1. α-cristobalite SiO2 (101) with silanol number α_OH = 4.9 nm⁻² (single silanols), surface O atom (bonded to H and Si, and to Zr of the adsorbate; level with the adsorbate-free surface's top heavy atom) beside the adsorbed product of the step O-Zr(NMe2)3* + NH3 → O-Zr(NH2)(NMe2)2* + HNMe2 (earlier: Zr(NMe2)4 binds at O-H and loses NMe2 as HNMe2), coverage = 0.61/nm2: r²SCAN on r²SCAN+rVV10 geometries (remark: the product may have lower forms) ground-state Bader charge of O -1.48 e, net Bader charge of the core-ionized oxygen atom, core-hole charge included -0.91 e
2. hydroxylated α-Al2O3(0001), with 15.3 bridging OH per nm², surface O atom (bonded to H and 2 Al, and to Ru of the adsorbate; donating 2 H bonds to O; level with the adsorbate-free surface's top heavy atom; one of 2 alike) beside the adsorbed product of the step O-H* + RuCp2 → O-Ru(C5H5)* + CpH, coverage 0.73 per nm²: r²SCAN on r²SCAN+rVV10 geometries (remark: the product may have lower forms) ground-state Bader charge of O -1.45 e, net Bader charge of the core-ionized oxygen atom, core-hole charge included -0.93 e
3. HfO2 (amorphous, 6.7 surface OH per nm²), O atom (in ClOS; bonded to S, and to Hf of the surface) of reacted SOCl2 (split into ClO2S (with O from the slab, on Hf) and Cl (on Hf)), coverage = 0.84/nm2: r²SCAN on r²SCAN+rVV10 geometries (remark: one small patch, and a learned potential made the glass; other products may be lower) ground-state Bader charge of O -1.32 e, net Bader charge of the core-ionized oxygen atom, core-hole charge included -0.78 e, Bader electron gain ΔN of the adsorbate in response to core ionization (overestimates the transferred charge) 0.28